Calculated properties

We ran transition-state theory on rev-vdW-DF2//r2SCAN+rVV10 (no better than guessing on published processes) on the initial uptake of tricarbonyl(1,3-cyclohexadiene)ruthenium with no inhibitor on pristine Ru(0001) against a methylated amorphous SiO2 model of SiOCH bearing 2.8 Si-CH3 and 1.4 OH groups per nm² (precursor pressure at the surface 10 Pa) (remark: this method missed its lab check on sticking probabilities; first steps on ideal surfaces, not a film's selectivity; one patch of a glass that a learned potential made; the limits are for a further step that takes 1 s or no time; the slab may have a lower form; this approach missed its lab check on selectivity; uptake on Ru(0001) may be too high) and found that its log10 uptake-rate ratio, Ru(0001) over SiOCH, at 150 °C (lower bound) is 15.1, its log10 uptake-rate ratio, Ru(0001) over SiOCH, at 250 °C (lower bound) is 13.5, its log10 uptake-rate ratio, Ru(0001) over SiOCH, at 350 °C (lower bound) is 12.4, its upper bound of log_10(r_Ru(0001)/r_SiOCH), r = uptake rate, at 150 °C is 17.6, its upper bound of log_10(r_Ru(0001)/r_SiOCH), r = uptake rate, at 250 °C is 15.3 and its upper bound of log_10(r_Ru(0001)/r_SiOCH), r = uptake rate, at 350 °C is 13.7.